Simulation summary

compound, symmetry, system, functional, remark, result, observed
Fe2Al, I4/mmm, "(101) surface, 13.6 Å film", HSE06, doubtful: it includes the strain energy of another functional's geometry, surface energy 1.9 J/m2, -
Sr2CaAl9, "R-3m, rhombohedral", "neutral Al monovacancy (site 3 of 3), 48-atom simulation cell, with respect to the elemental phases", PET-OMAD-S (machine-learned potential), -, formation energy 1.0 eV, -
Nb4NiAs, P4/mcc, -, MACE-MPA-0 (machine-learned potential), -, polycrystalline shear modulus in the Voigt-Reuss-Hill approximation 66.08 GPa; Hill Young's modulus E_H 178.0 GPa; elastic stiffness coefficient c11 262.9 GPa; elastic stiffness coefficient c12 157.9 GPa; elastic stiffness coefficient c13 155.6 GPa; elastic stiffness coefficient c33 278.4 GPa, -
Ta3Al, Cmcm, "(001) surface, 9.3 Å film", HSE06, -, computed band gap 0.0 eV, "bulk Ta3Al (phase not stated): band gap = 0 eV (metallic, no gap)"
brownmillerite Sr2In2O5, "Ima2, orthorhombic", "substitutional Al impurity at the In site (6-fold site), 1 out of 8", HSE06, doubtful: it includes the strain energy of another functional's geometry, energy of substitution -3.4 eV, -
Ga2AlB2P5, "Cm, monoclinic", -, r²SCAN, -, hole conductivity effective mass (directional harmonic mean) 0.288 m₀, -
Fe2ZnAl, "P4/mmm, tetragonal", "substitutional Ga impurity at the Al site, 1 out of 8", GGA-PBEsol, -, density of states within about 0.4 eV of the Fermi energy 0.742 states/eV per atom; spin polarisation of the electronic states near the Fermi level -56.70 %; net spin magnetic moment per cell 32.21 Bohr magnetons; maximum local spin moment 2.111 Bohr magnetons, -
Cs2BiCl5, I4mm, "neutral Cl interstitial, 32-atom cell, from the pure elements", r²SCAN, -, formation energy -0.2 eV, -